DFT results

SrNi2F6 [P-31m, trigonal], Fe at the Ni position (Fe_{Ni}), site fraction 1/6 by hybrid DFT (HSE06) (remark: doubtful) -> calculated maximum gap around the Fermi energy 3.598 eV
In4PAsSb2 [I-42m, tetragonal], neutral vacant Sb site (Va_{Sb}), 32-atom supercell, referenced to the pure elements by DFT (PBEsol) (remark: doubtful: it includes the strain energy of another functional's geometry) -> E_f 2.21 eV
Ti3SiO8 [P2/m, monoclinic], neutral vacant O site (Va_{O}) (site 2 of 4), supercell of 48 atoms by DFT (r2SCAN) (remark: doubtful) -> calculated maximum gap around the Fermi energy 1.842 eV, calculated E_LUMO − E_HOMO 0.180 eV
Zr6RuIn [R-3] by DFT (PBEsol) -> heat of formation -0.23 eV atom⁻¹
A15 Ti3Ir by hybrid DFT (HSE06) -> average DOS within approximately ±0.4 eV of the Fermi level 0.880 states/eV per atom
Cr3Pd2, (110)-oriented slab, approximately 8 Å thick, with Ta on the outermost Cr sites by DFT (PBEsol) -> avg. NN distance rNN 2.400 Å, separation of the outermost nuclei along the surface normal 6.414 Å, distance from a substituted site to the nearest host atom in the film 2.468 Å
Ba2IrMnO6 [Fm-3m, cubic], neutral vacant Mn site (Va_{Mn}), supercell of 40 atoms by DFT (PBEsol) (remark: doubtful: the cells may be in different spin or electronic states, so their differences needn't come from the stated change) -> average DOS within approximately ±0.4 eV of the Fermi level 0.544 states/eV per atom, near-EF spin polarization 18.63 %, total spin moment ms of the cell 4.174 μB
MnFe4Co3 [R-3m, rhombohedral], neutral Fe-on-Mn antisite defect (Fe_{Mn}), supercell of 32 atoms by DFT (PBEsol) -> average DOS within approximately ±0.4 eV of the Fermi level 0.708 states/eV per atom, near-EF spin polarization 4.14 %, total spin moment ms of the cell 71.45 μB, maximum site-projected spin moment 2.699 μB
NbMo5Ir2 [P-4m2, tetragonal], Ti at the Mo position (Ti_{Mo}) (site 1 of 2), site fraction 1/20 by PET-OMat-S (machine-learned potential) -> substitution energy -1.04 eV
KRuS3 [R-3m] by DFT (r2SCAN) -> unit-cell edge length a 6.338 Å, lattice parameter c 19.76 Å, volumetric mass density 3.425 g/cm³, avg. NN distance rNN 2.515 Å, average distance from Ru to its 6 nearest neighbors 2.328 Å
Ra2AuO3, (001)-oriented slab, thickness ≈ 13 Å, indices referred to the ordered cell, Ca substituted for the outermost Ra by DFT (r2SCAN) -> average DOS within approximately ±0.2 eV of the Fermi level 0.069 states/eV per atom
InGa6P3As4 [Cm], Sn substituting for Ga (site 1 of 6), 1 in 18 by DFT (r2SCAN) -> unit-cell edge length a 6.964 Å, cell length b 4.022 Å, lattice parameter c 22.93 Å, average distance from the impurity site to the 4 nearest atoms 2.591 Å, relative change in volume per atom 1.715 %
VSnO4 [I4_1md, tetragonal], (110) slab, 4.6 Å thick film by DFT (r2SCAN) -> net spin moment 0.01 μB/atom
Ca2Au3Zn4Sn [C222, orthorhombic], Ni at the Au position (Ni_{Au}) (8-fold site), site fraction 1/9 by r²SCAN+rVV10 -> substitution energy 0.59 eV
LiTlZnSe2 [C2/m, monoclinic], (010) slab, 4.1 Å thick film by DFT (LDA) -> EA 2.88 eV
ZnBi2F12 [P-1] by r²SCAN+D3(BJ)+SOC -> calculated band gap 2.85 eV
Cu5Al4 [I4/mmm, tetragonal] by DFT (PBEsol) -> calculated band gap 0.00 eV
Ti4MnRh3 [P4/mmm, tetragonal], (110) slab, 8.4 Å thick film by hybrid DFT (HSE06) -> work function 4.41 eV
Al2Te3 [I41md], neutral Te vacancy (3-fold site), 40-atom cell by MN15-L -> calculated maximum gap around the Fermi energy 1.345 eV, calculated E_LUMO − E_HOMO 1.345 eV [measured: undoped Al2Te3 (phase not stated): band gap 2.5 eV]
ScTi2Sb [Cmcm], (001) surface, 8.0 Å film by DFT (PBEsol) -> γ_surf 1.77 J/m²
Co2AgAl [P-6m2, hexagonal] by PBEsol+DMFT -> largest persistent d-electron local moment in the paramagnet 0.491 μB, max. d-shell μ_inst 1.494 μB
VMoO5 [Cm, monoclinic], (010) slab, 5.6 Å thick film by BLYP -> average DOS within approximately ±0.2 eV of the Fermi level 0.220 states/eV per atom
NbWIrO9 [P3, trigonal], neutral O self-interstitial (O_{i}), supercell of 36 atoms by DFT (r2SCAN) (remark: doubtful: the result may have an error that comes from the set-up or the analysis) -> maximum change in position of a host atom 1.192 Å
HfAgZn14 [Amm2, orthorhombic], neutral vacant Zn site (Va_{Zn}) (next to 1 Ag, 1 Hf and 12 Zn), supercell of 32 atoms by DFT (PBEsol) -> average DOS within approximately ±0.4 eV of the Fermi level 0.316 states/eV per atom
Co2AgAl4 [R3m, rhombohedral], (11-20) slab, 7.0 Å thick film by DFT (PBEsol) -> avg. NN distance rNN 2.453 Å, vertical distance between the film's topmost and bottommost nuclei 5.754 Å, shortest interatomic distance d_min 2.270 Å
Mn6Co5Ga [Cmmm, orthorhombic] by DFT (PBEsol) -> average DOS within approximately ±0.4 eV of the Fermi level 0.788 states/eV per atom, near-EF spin polarization 63.90 %, Hill-averaged shear modulus GH 108.0 GPa, Young's modulus E in the Hill approximation 275.8 GPa, maximum site-projected spin moment 2.834 μB, Voigt-Reuss-Hill Poisson ratio ν_VRH 0.276
PuPt2Si2 [P4/nmm, tetragonal], (100) slab, 8.4 Å thick film by DFT (PBEsol) (remark: not the ground state) -> average DOS within approximately ±0.2 eV of the Fermi level 2.192 states/eV per atom, near-EF spin polarization 80.34 %, maximum site-projected spin moment 5.096 μB
Cu2ZnSiTe2Se2 [P1, triclinic] by rMS-RPBEl (remark: doubtful: it includes the strain energy of another functional's geometry) -> heat of formation -0.21 eV atom⁻¹
PdNi4AlP [P4/mmm, tetragonal], Cu at the Pd position (Cu_{Pd}), site fraction 1/4 by SOGGA -> average DOS within approximately ±0.4 eV of the Fermi level 0.332 states/eV per atom
Sc2Ir3Sn2 [R3m, rhombohedral], neutral Sn-on-Ir antisite defect (Sn_{Ir}) (site 2 of 3), supercell of 28 atoms by DFT (LDA) -> average DOS within approximately ±0.4 eV of the Fermi level 0.320 states/eV per atom
CoPtNi2Si5 [P3m1], (11-20) surface, 3.7 Å film by hybrid DFT (HSE06) -> calculated band gap 0.00 eV
KVCl6 [F-43m, cubic], (110) slab, 10.2 Å thick film by DFT (LDA) -> calculated minimum direct energy gap 0.857 eV